bare Co(0001), surface Co atom (bonded to 9 Co, and to F of the adsorbate; level with the adsorbate-free surface's top heavy atom; one of 6 alike) beside reacted SF4 (split into F2S (on Co) and 2 × F (on Co)), coverage 1.19 per nm² by RPBE ΔSCF on r²SCAN+rVV10 geometries (remark: its lab check passed, but had no case like this; other products may be lower; about the mean of a spin-split line) -> XPS chemical shift of Co 2p3/2 from the substrate component -0.15 eV